Computed values

| crystal | symmetry | case | theory | remark | result |
|---|---|---|---|---|---|
| Hg1 In4 Se1 Te2 | #10 | Sb dopant on a Hg site (SbHg), 1 of 4 replaced | r2SCAN | - | substitution energy E_sub -0.18 eV |
| Hf1 Mn1 O4 | #13 | F dopant on an O site (FO) (next to 2 Hf and 1 Mn), 1 of 16 replaced | r2SCAN | not the ground state | total magnetization of the cell 13 Bohr magnetons; largest atomic spin magnetic moment 3.364 Bohr magnetons |